| crystal | symmetry | functional | remark | result |
|---|---|---|---|---|
| LiFe2SiP | #107 | vdW-DF2 | - | formation energy from the elements -0.4 eV/atom |
| Ca2SnS3 | #71 | rev-vdW-DF2 | doubtful: the cell's symmetry or starting geometry may have kept it from a lower structure | electron band mass 0.22 m₀ |